First-principles data

crystal; symmetry; system; method; remark; result; observed
Co9ZrHf2; C2/m; Vac_Co⁰ center (site 3 of 3), 36-atom cell; PBEsol; -; "density of states within about 0.4 eV of the Fermi level 1.336 states/eV per atom; spin polarisation near the Fermi level -38.13 %; largest spin moment on one atom 1.415 μB"; -
Cu4Ca3; R-3; Au_Cu center (site 1 of 3), 1 in 16; PBEsol; -; density of states within about 0.4 eV of the Fermi level 0.458 states/eV per atom; -
InAg3; P6_3/mmc; -; r2SCAN; -; density of states within about 0.2 eV of the Fermi level 0.295 states/eV per atom; -
PtTe5; Cmmm; (100) surface, 6.2 Å film; r2SCAN; doubtful; work function 4.96 eV; -
LuLa7Si8O28; P1; -; PBEsol; doubtful: two programs disagree under PBEsol; mean electron mass 9.06 m_e; -
Zn5AgSc4; P4/mmm; -; MACE-MPA-0 (machine-learned potential); -; "elastic constant C44 52.59 GPa; Poisson's ratio (Hill average) 0.272; longitudinal speed of sound in a polycrystal 4.419 km/s; transverse speed of sound in a polycrystal 2.473 km/s; elastic Debye temperature 312.1 K"; -
Mo2W5Nb; C2/m; Vac_W⁰ center (next to 2 Mo, 1 Nb and 5 W), 24-atom cell; PBEsol; -; density of states within about 0.4 eV of the Fermi level 0.595 states/eV per atom; -
BiPdTe; P2_13; -; r2SCAN; -; calculated band gap 0.00 eV; band gap = 0 eV (cobaltite type, a metal, no gap)